Crystal  System  Functional  Remark  Result
anatase cell of 8 TiO2 units with 2 Y and 1 Mo occupying Ti positions  lowest arrangement found, stress-free, space group P1, the ideal anatase cell's axes a ≤ b  r2SCAN+rVV10  not checked against measurements; the anatase cell is partly reconstructed; includes local shifts around the defects  mean polar displacement Δ_Ti along a 0.003 angstrom; site-averaged Ti polar displacement δ_b 0.124 angstrom; avg. Ti polar shift ∥ c 0.014 angstrom
rutile TiO2 supercell (16 formula units) containing 1 oxygen vacancy and 2 Al substituting for Ti  lowest arrangement found, (110) film at 0% biaxial strain, space group Cm, the ideal rutile cell's axes a ≤ b  GGA-PBEsol  not checked against measurements; functionals disagree on whether it's polar; for one orientation of the dopants; undoped rutile TiO2 comes out much too soft; includes local shifts around the defects  mean polar displacement Δ_Ti along a 0.036 angstrom; site-averaged Ti polar displacement δ_b 0.036 angstrom; avg. Ti polar shift ∥ c 0.035 angstrom
rutile TiO2 supercell (8 formula units) containing 1 oxygen vacancy and 1 Ca substituting for Ti  lowest arrangement found, stress-free, space group Cm, the ideal rutile cell's axes a ≤ b  LDA  not checked against measurements; undoped rutile TiO2 comes out much too soft; includes local shifts around the defects  mean polar displacement Δ_Ti along a 0.011 angstrom; site-averaged Ti polar displacement δ_b 0.011 angstrom; avg. Ti polar shift ∥ c 0.002 angstrom; ionic polarization P_ion (nominal charges) 0.8 μC/cm²
perovskite CaTiO3 with 2 Sc for Ti and 1 O vacancy in 8 formula units  lowest arrangement found, stress-free, space group P1, pseudocubic axes a ≤ b ≤ c  GGA-PBEsol  not checked against measurements; includes local shifts around the defects  mean polar displacement Δ_Ti along a 0.052 angstrom; site-averaged Ti polar displacement δ_b 0.028 angstrom; avg. Ti polar shift ∥ c 0.060 angstrom
TiO2 in its rutile form  (100) film strained 50% of the way to the lattice of RuO2, space group Pnn2, the ideal rutile cell's axes  GGA-PBEsol  not checked against measurements; functionals disagree on how polar it is; undoped rutile TiO2 comes out much too soft  mean polar displacement Δ_Ti along a 0.000 angstrom; site-averaged Ti polar displacement δ_b 0.000 angstrom; avg. Ti polar shift ∥ c 0.114 angstrom
nitrogen-doped, oxygen-deficient rutile TiO2 (2 N_O and 1 O vacancy per 8-formula-unit supercell)  lowest arrangement found, stress-free, space group Imm2, the ideal rutile cell's axes a ≤ b  GGA-PBEsol  not checked against measurements; undoped rutile TiO2 comes out much too soft; includes local shifts around the defects  mean polar displacement Δ_Ti along a 0.025 angstrom; site-averaged Ti polar displacement δ_b 0.025 angstrom; avg. Ti polar shift ∥ c 0.000 angstrom; ionic polarization P_ion (nominal charges) 8.4 μC/cm²
rutile-structured TiO2 with Ti-site co-substitution of 1 Al and 1 Ta per 8-f.u. supercell  lowest arrangement found, (110) film at -2% biaxial strain, space group Cm, the ideal rutile cell's axes a ≤ b  GGA-PBEsol  not checked against measurements; for one orientation of the dopants; undoped rutile TiO2 comes out much too soft; includes local shifts around the defects  mean polar displacement Δ_Ti along a 0.024 angstrom; site-averaged Ti polar displacement δ_b 0.024 angstrom; avg. Ti polar shift ∥ c 0.025 angstrom
a (110) superlattice of rutile TiO2 and HfO2  1 and 1 cation planes in turn, stress-free, space group Pm, the ideal rutile cell's axes a ≤ b  LDA  not checked against measurements; undoped rutile TiO2 comes out much too soft  mean polar displacement Δ_Ti along a 0.126 angstrom; site-averaged Ti polar displacement δ_b 0.126 angstrom; avg. Ti polar shift ∥ c 0.089 angstrom